Ta3Be2 (P4/mbm): calculated and measured properties

Density
- calculated, GGA-PBEsol: 13.47 g/cm³
- calculated, GGA-PBE: 13.11 g/cm³
- calculated, r²SCAN: 13.24 g/cm³
- calculated, r2SCAN+rVV10: 13.33 g/cm³
- experiment: 13.27 g/cm³ (X-ray density)

Lattice constant c
- calculated, GGA-PBEsol: 3.311 Å
- experiment: 3.32 Å (U3Si2 type)

Superconducting temperature
- calculated, Eliashberg theory (on r2SCAN's linear response, with PBEsol's spin-orbit correction), by isotropic Eliashberg theory: 2.5 K
- experiment: 1 K (tetragonal)

Band gap
- calculated, r2SCAN+rVV10: 0.00 eV
- calculated, r²SCAN: 0.00 eV
- calculated, GGA-PBEsol: 0.00 eV
- calculated, GGA-PBE: 0.00 eV
- calculated, LDA: 0.00 eV
- experiment: 0 eV (tetragonal, a metal, no gap)

Lattice constant a
- calculated, GGA-PBEsol: 6.455 Å
- experiment: 6.5 Å (U3Si2 type)